Computed values

## Ca2CuSn (space group P4/mmm)
r2SCAN results
average Bader volume per Ca atom: 14.9 Å³
average Bader volume per Cu atom: 30.0 Å³
average Bader volume per Sn atom: 39.8 Å³